Calculated properties

Compound	Symmetry	Case	Method	Remark	Result
GeMn2Ta(110) slab	Fm-3m, #225	film thickness 6.2 Å	r²SCAN	-	specific surface energy 1.55 J m⁻²
Ir2Si2Sr(100) slab	P4/nmm, #129	film thickness 4.1 Å	BLYP	-	E_vac − EF 2.77 eV
AlN2Y	Pna21, #33	-	PBEsol	-	heat of formation -1.47 eV per atom
Ca2Co4Ga5Ge	P1	far pair	r²SCAN+rVV10	-	density of electronic states g(E) within roughly 0.4 eV on either side of the Fermi level 0.591 states/eV per atom; pair interaction energy E_int (negative values indicate attraction) -0.164 eV
Co3Ti2Y	P4/mmm, #123	-	HSE06	-	density of electronic states g(E) within roughly 0.2 eV on either side of the Fermi level 0.275 states/eV per atom
Co2Fe3(110) slab	P4/mmm, #123	film thickness 4.0 Å	r²SCAN	-	density of electronic states g(E) within roughly 0.2 eV on either side of the Fermi level 0.761 states/eV per atom; largest on-site spin moment 3.075 μ_B
InLiMgO3	Imm2, #44	-	r²SCAN	doubtful	orientationally averaged effective hole mass (harmonic average) 1.159 m_0
Ga6Al2NP7	Pm	neutral H interstitial, 32-atom cell	r²SCAN+D4	-	net spin magnetic moment per cell 1 μ_B; largest on-site spin moment 0.117 μ_B
Ag3Al5	P4mm	Ge substituting for Al (site 5 of 5), 1 in 20	r²SCAN	-	density of electronic states g(E) within roughly 0.4 eV on either side of the Fermi level 0.318 states/eV per atom
Rb2TiBr6	Fm-3m	-	PBEsol	-	arithmetic mean of the Voigt and Reuss shear moduli 6.81 GPa; modulus of elasticity (Hill average) 17.50 GPa; elastic stiffness coefficient c11 19.41 GPa; elastic stiffness coefficient c12 10.55 GPa; elastic stiffness coefficient c44 9.10 GPa; Voigt-Reuss-Hill Poisson ratio ν_VRH 0.284
BiIn2P	I-42d, #122	Sn-for-Bi substitution (Sn_Bi), on 1 of 8 sublattice sites	r²SCAN	-	calculated energy gap between occupied and unoccupied states 0.000 eV
L12 Tl3Yb(111) slab	-	film thickness 10.9 Å	HSE06	doubtful	density of electronic states g(E) within roughly 0.2 eV on either side of the Fermi level 0.434 states/eV per atom
Pb2Sn2SeTe3	C2/m	-	PBEsol	-	heat of formation -0.36 eV per atom
H-type lanthanum disilicate	-	neutral vacant La site (Va_La) (site 1 of 4), simulation box of 44 atoms	r²SCAN	-	net spin magnetic moment per cell 3 μ_B; largest on-site spin moment 0.577 μ_B
Mg3O8Sn2Zn	Imm2, #44	neutral vacant O site (Va_O) (next to 1 Mg, 2 Sn and 1 Zn), simulation box of 28 atoms	r²SCAN	-	average displacement of first-nearest-neighbor atoms away from the defect site 0.027 angstrom; displacement d_max of the most displaced host atom 0.190 angstrom
CrIr4Ti8V3	Pm-3m, #221	-	WC	doubtful: it includes the strain energy of another functional's geometry	heat of formation -0.54 eV per atom
kesterite CZGS	-	Sn-for-Zn substitution (Sn_Zn), on 1 of 5 sublattice sites	r²SCAN+rVV10	-	ΔE_sub 2.52 eV
Ag2AlPd3	C2/m, #12	neutral vacant Pd site (Va_Pd) (13-fold site), 36-atom supercell, referenced to the pure elements	HSE06	doubtful: it includes the strain energy of another functional's geometry	ΔEf 1.59 eV
Ge3Si3Ta2W(001) slab	C2, #5	film thickness 19.8 Å	PBEsol	-	E_vac − EF 4.24 eV
TiV5(100) slab	Cmmm, #65	film thickness 6.4 Å	TM	-	density of electronic states g(E) within roughly 0.2 eV on either side of the Fermi level 1.688 states/eV per atom
CdS4SeZn4(100) slab	I-4m2, #119	film thickness 3.9 Å	PBEsol	-	calculated energy band gap 2.37 eV
In2Pt	Fm-3m, #225	Ga-for-In substitution (Ga_In), on 1 of 16 sublattice sites	r²SCAN	-	density of electronic states g(E) within roughly 0.4 eV on either side of the Fermi level 0.401 states/eV per atom
Al5Co2Hf	I4/mmm, #139	-	HSE06	-	density of electronic states g(E) within roughly 0.2 eV on either side of the Fermi level 0.223 states/eV per atom
CaGaRhSr	-	thin (11-20)-oriented layer, ~11 Å thick, indexed on the ordered crystal's axes, outermost Ga replaced by Al	r²SCAN	-	E_vac − EF 3.06 eV
NbO8ScTaY	P2, #3	-	PBEsol	-	orientationally averaged effective hole mass (harmonic average) 1.925 m_0; ΔE_mix vs. P2 YScTa2O8 and P2 YScNb2O8 -0.408 meV/atom
AgAu4Cu2	Pbam, #55	neutral Ag-on-Cu antisite defect (Ag_Cu), simulation box of 28 atoms	r²SCAN	-	average displacement of first-nearest-neighbor atoms away from the defect site 0.079 angstrom; displacement d_max of the most displaced host atom 0.161 angstrom
ordered PbSe0.75Te0.25(110) slab	P4/mmm, #123	film thickness 12.4 Å	PBEsol	-	EA 3.78 eV
C40 tantalum digermanide	P6422, #181	-	r²SCAN	-	density of electronic states g(E) within roughly 0.4 eV on either side of the Fermi level 0.299 states/eV per atom; arithmetic mean of the Voigt and Reuss shear moduli 117.6 GPa; modulus of elasticity (Hill average) 284.7 GPa; elastic stiffness coefficient c11 297.6 GPa; elastic stiffness coefficient c12 78.10 GPa; elastic stiffness coefficient c13 79.78 GPa
Mg4PtSi2	R-3m, #166	Zn-for-Pt substitution (Zn_Pt), on 1 of 4 sublattice sites	MS-B86bl	-	density of electronic states g(E) within roughly 0.4 eV on either side of the Fermi level 0.299 states/eV per atom
CrCo5	Amm2	(010) surface, 6.1 Å film	PBEsol	doubtful	specific surface energy 3.27 J m⁻²
MnPd8(110) slab	I4/mmm, #139	film thickness 11.6 Å	HSE06	doubtful	E_vac − EF 4.93 eV
F6Fr3Ir	Fm-3m, #225	neutral vacant F site (Va_F), simulation box of 30 atoms	HSE06	-	calculated energy gap between occupied and unoccupied states 2.295 eV; net spin magnetic moment per cell 1 μ_B